Computed values

germanium (100) surface, initially bare with p(2×2) buckled dimers, with 12.5 × 10¹⁴ O atoms/cm² adsorbed (lateral cell area of 1.28 nm²) was studied in r2SCAN+rVV10 (remark: a rebuilt layer, which a real surface needn't reach; this method missed its lab check on level shifts), where its valence band maximum of the slab relative to vacuum equals -5.15 eV and its LUMO energy of the slab with respect to the vacuum level equals -3.77 eV.
Within r2SCAN on r2SCAN+rVV10 geometries, the reaction Si-O + HF → Si-F + H-O of one molecule with one Si-O bond in Zn2SiO4 with an amorphous structure (min. found across such bonds) (remark: the same calculation in r2SCAN+rVV10 missed its lab check on reaction energies; a learned potential made the glass; the search is unsure in glasses with a metal) is found to have an overall reaction energy from the free gas molecule and guest-free glass to the product (negative if downhill) of -0.95 eV.
Within harmonic transition-state theory on RPBE//rev-vdW-DF2, loss of one H atom from adsorbed SiH2Cl to the surface, forming SiHCl* and H*, on Si-terminated Mo5Si3(110) is found to have a log10 of the forward rate constant in s⁻¹ at 200 °C of 5.5, a log10 of the forward rate constant in s⁻¹ at 300 °C of 6.9, a log10 of the forward rate constant in s⁻¹ at 400 °C of 7.9 and a log10(k_rev/s⁻¹) at 300 °C, per site at unit coverages of 6.0.
the gas-phase reaction SiCl3(dmae) → SiCl3 + dmae (dmae: 2-dimethylaminoethoxo) was studied in PBE0-D3(BJ), where its Si-L bond length in the reactant (L = leaving ligand, bound through O) equals 1.607 angstrom, its Si-L bond length in the reactant (L = leaving ligand, bound through N) equals 3.162 angstrom, its total Wiberg-Mayer bond order to the leaving ligand equals 0.85, its relaxed stretching force constant of the bond being broken equals 510 N/m, its net Bader charge on the leaving group in the reactant equals -0.78 e and its electronic bond dissociation energy without fragment relaxation equals 497 kJ/mol.
loss of one F atom from adsorbed SiCl2F to the surface, forming SiCl2* and F*, on Si-terminated CoSi2(111) was studied in rev-vdW-DF2 (remark: not checked against measurements), where its reaction energy at infinite separation of the adsorbed species equals 0.34 eV.
Within hybrid DFT (HSE06), Mo in an interstitial position in rutile O2Ti (P4_2/mnm) (remark: the guest may have taken a host atom's site; this charge state isn't settled) is found to have a r_min(Mo–O), charge state q = +5 of 1.79 angstrom.
OH on the (110) surface of molybdenum precovered with 10.7 oxygen atoms per nm² (simulation cell of 1.12 nm² in the surface plane) was studied in rev-vdW-DF2 (remark: the layer has a lower arrangement that the search missed), where its nearest-neighbour O_ads–Mo_surf distance equals 2.09 angstrom and its O-H bond length of the adsorbed species equals 0.98 angstrom.
Within DFT-PBEsol, substitutional Sb (W site) at the 1/2⟨111⟩ dislocation of screw character in W (Im-3m) (b = 1/2⟨111⟩, line direction ⟨111⟩, defect spacing of 8.2 Å along the line) is found to have a Sb nearest-neighbour distance at the dislocation core of 2.71 angstrom, a Löwdin Q(Sb), core site of 0.09 e, a distance of the lowest-energy site from the dislocation core centre of 1.5 angstrom and an excess Voronoi volume of the lowest-energy site, evaluated in the undecorated dislocation core of 3.4 %.
an additional Ir atom in F-doped silica glass (SiOF) with 7% F (averaged over the lowest-energy site in each cell) was studied in PBEsol on r2SCAN geometries (remark: not checked against measurements; the glass is a bond-switching model; inside a band), where its transition level ε(3+/2+) measured from the VBM equals -0.84 eV.
Cl on O's site in beta-Ga2O3 (C2/m) (threefold (two octahedral Ga neighbors) O site, charge +1) was studied in DFT-PBEsol, where its on-site IFC of Cl (softest axis) equals 6.7 eV/Å², its on-site IFC of Cl (intermediate axis) equals 7.9 eV/Å² and its largest eigenvalue of the on-site force-constant matrix of Cl equals 13.8 eV/Å².
Within r2SCAN+rVV10, H2 adsorbed on a full inhibitor layer of trimethoxy(propyl)silane (bound by Si(nPr)(OMe)3 + H* → SiC5H13O2* + CH4O; 1.6 per nm²) on amorphous Ta2O5 with 4.7 OH per nm² (1.27 nm² cell) (remark: one patch of a glass that a learned potential made; the slab has a lower form) is found to have a change in the cell's dipole moment on adsorption (positive if its positive end points outward) of 0.00 e Å, a ZPE correction to the adsorption energy of 0.08 eV and an entropy of adsorption in the harmonic approximation at 250 °C and 1 bar of -87 J/(mol K).
Si3N4 (P63/m) (β-Si3N4-type structure, in compression along [0001], other stresses relaxed) was studied in DFT (r2SCAN) (remark: past the peak, where the crystal may have given way; past the first instability in r2SCAN), where its lateral strain ε_lat normal to the plane containing the load axis and [2-1-10] at 26% longitudinal compressive strain equals 5.8 %.
the aqueous hydrolysis of the Si-O bond of Si(NH2)(OH)2-OSiH3 (SiON cluster model) assisted by H3PO4 (associative pathway, 3 additional explicit waters, etchant concentration 1 mol/L) was studied in r2SCAN-D4/SMD//B3LYP-D4 (remark: this method missed its lab check; the change with temperature is unreliable; probably overstates the barrier, as another protonated group would leave first), where its log10 of the Eyring rate constant per bond (s⁻¹) at 80 °C and 1 M etchant equals 4.1 and its log10 of the Eyring rate constant per bond (s⁻¹) at 160 °C and 1 M etchant equals 5.6.
Within DFT (r2SCAN), a suspended (100)-oriented film, 1.73 nm in thickness, of Ir (Fm-3m) (thickness of 9 atomic planes) is found to have a Fermi-level DOS per atom of 0.868 states/(eV atom).
A Ga atom (neighbours O at 1.83, 1.84 and 1.92 Å; H at 1.60 Å; nearest metal Ga at 2.97 Å; 1.6 Å from the defect) at an O vacancy holding one H (charge +1; as H on metal; the missing O was bonded to 1 In, 1 Ga and 1 Zn; nearest metals Ga at 1.6 Å, In at 2.1 Å, Zn at 2.4 Å, Zn at 3.2 Å and Zn at 3.3 Å) in amorphous multicomponent oxide with In, Ga and Zn cations in a mole ratio of 1:1:2 was studied in DFT (r2SCAN) (remark: not checked against measurements; a learned potential made the glass; without the cell's charged background, about 0.2 eV higher per unit of positive charge; with the core hole its sign may differ), where its Ga 1s BE shift (initial state only) vs. mean Ga BE of the defect-free film equals 0.47 eV and its defect-induced initial-state shift in the Ga 1s binding energy of the same atom equals 0.66 eV.
monoclinic P21/c Hf0.25Zr0.75O2 with 3.12% cation-site Sr doping and 1.56% of O sites vacant for charge compensation (fully relaxed Zr24Hf7SrO63 supercell, one special quasi-random structure) was studied in r2SCAN+rVV10, where its volumetric mass density equals 6.705 g/cm³ and its effective phonon frequency of the polar modes equals 342 cm^-1.
Within DFT (r2SCAN), an O atom (bonded to 2 In and 1 Ga; 2.93 Å from the defect) at an O vacancy holding two H (charge 0; as two H on metals; the missing O was bonded to 3 In; nearest metals In at 1.7 Å, In at 2.3 Å, In at 2.3 Å, In at 3.1 Å and In at 3.6 Å) in amorphous multicomponent oxide with In, Ga and Zn cations in a mole ratio of 10:1:1 (remark: such values missed their lab check; a learned potential made the glass) is found to have a C_Q(¹⁷O) of 4.83 MHz and an EFG asymmetry parameter η of 0.62.
Within scalar-relativistic r2SCAN, an isolated pair of neutral Ar and Tc atoms (lowest electronic state found, classical scattering by the repulsive part of the potential, Ar striking Tc at rest, by laboratory energy) (remark: not checked against measurements) is found to have a nuclear stopping cross section per target atom at a projectile energy of 141 eV of 230 eV Å², a nuclear stopping cross section per target atom at a projectile energy of 422 eV of 420 eV Å², a nuclear stopping cross section per target atom at a projectile energy of 1408 eV of 733 eV Å² and a nuclear stopping cross section per target atom at a projectile energy of 4224 eV of 1070 eV Å².
an isolated Al adatom on cubic L1_2 Al3Sc(100) with mixed Al/Sc termination (unreconstructed surface, lowest-energy termination) was studied in RPBE + transition-state theory with r2SCAN vibrations (remark: the same calculation in r2SCAN missed its lab check on pure metals' adatoms), where its lg D_defect (D in cm²/s, 300 °C) equals -3.4, its log₁₀ δD (surface mass transport, cm³/s, 100 °C, stoichiometric) equals -26.4, its log₁₀ δD (surface mass transport, cm³/s, 300 °C, stoichiometric) equals -20.2 and its log₁₀ δD (surface mass transport, cm³/s, 400 °C, stoichiometric) equals -18.5.
an intermediate of the gas-phase reaction Ru(C2H5)Cp(CO)2 + cyclo[CH2SiH2CH2SiH2] → Ru(CH2SiH2CH2SiH2CH2CH3)Cp(CO)2 (singlet, whose only reacting bonds are the old Ru-C and the new Ru-C; second reactant: a molecular model of a carbosilane ring of two Si; surface modeled: a low-k organosilicate) was studied in PBE0-D3(BJ)//ωB97X-D3(BJ) (remark: not checked against measurements), where its ΔH(298 K) relative to separated reactants equals 158.1 kJ/mol.
Within rev-vdW-DF2, the reaction Al(N(CH3)2)2(EtCp)* → Al(N(CH3)2)(EtCp)* + N(CH3)2* on Al/Ir-terminated IrAl(110) (remark: this method missed its lab check) is found to have an activation energy from the adsorbed reactant of 1.09 eV and an E_TS − E(gas-phase reactant) of -2.51 eV.
Within r2SCAN-D4/SMD//B3LYP-D4, the aqueous cleavage of the Ti-N bond of Ti(NH2)3-NHTi(NH2)3 (a cluster model of a nitrogen-rich nitride of Ti) by F⁻ (with 3 extra explicit water molecules and 1 M etchant, route where the new group first attaches to the metal) (remark: this method missed its lab check; rough, as its top isn't a saddle; the metal has fewer neighbors than in many solids, so may react far more easily than its film; the metal may hold too few waters; ωB97M-V's barriers on metals are below measured ones; forms with a further bridge, which can be much lower, were left out) is found to have a largest free energy barrier at 25 °C measured from the reactants or any preceding minimum of 31.3 kJ/mol and a log10 of the Eyring rate constant per bond (s⁻¹) at 25 °C and 1 M etchant of 7.3.
Within PBE0-D3(BJ)//ωB97X-D3(BJ), the gas-phase dissociative ionization e⁻ + Hf(NMe2)3(NEtMe) → Hf(NMe2)2(NEtMe)⁺ + NMe2 + 2 e⁻ (remark: not checked against measurements) is found to have a thermodynamic threshold energy at 0 K of 9.17 eV.
layered hexagonal Al0.75Sc0.25N alloyed with La (8.33% of the cation sublattice), flat layers imposed (0% biaxial strain relative to the wurtzite phase's (0001) plane, one Al32Sc12La4N48 SQS cell) was studied in r2SCAN+rVV10, where its effective coordination number of N equals 3.2 and its d_mean(N), bond length equals 1.892 angstrom.